Computed values

crystal & case & method & remark & ¹⁷O NMR quadrupolar coupling parameter C_Q [MHz] & η_Q \\
\hline
amorphous InGaZnO4 (cooled at 270 K/ps) & O atom (bonded to 3 In and 1 Zn; 3.60 Å from the defect) at an O vacancy holding one H (charge +1; as H on metal; the missing O was bonded to 2 In and 2 Zn; nearest metals Zn at 1.7 Å, Zn at 2.0 Å, In at 2.1 Å, In at 3.0 Å and In at 3.5 Å) & DFT (r2SCAN) & such values missed their lab check; a learned potential made the glass & 3.42 & 0.86 \\